First-principles data

compound  space group  case  theory  remark  result
triclinic C10H8N2O2Te  P-1, #2  -  mBEEF  doubtful  harmonic mean of the directional hole effective masses 1.986 m₀
WP2  Cmc21  +2.25% shear strain between [001] and [100]  rSCAN  -  density of states within about 0.2 eV of the Fermi energy 0.167 states/eV per atom
cubic HfRuRhIn  F-43m, #216  -  LDA  doubtful  density of states within about 0.4 eV of the Fermi energy 0.222 states/eV per atom
monoclinic Zr8Co6PdPt  P2/m, #10  -  EAM (force field)  without LO-TO splitting  highest Γ-point phonon frequency 240 cm⁻¹